G0W0 with the Bethe-Salpeter equation (from r2SCAN) predicts that MgAl2S4 (R-3m) has an energy of the lowest direct exciton by G0W0 and the Bethe-Salpeter equation of 3.83 eV and a calculated binding energy of the exciton that the optical gap counts of 0.23 eV.

G0W0 with the Bethe-Salpeter equation (from r2SCAN) gives ScAlN2 (Pmc21) an energy of the lowest direct exciton by G0W0 and the Bethe-Salpeter equation of 4.20 eV and a calculated binding energy of the exciton that the optical gap counts of 0.38 eV.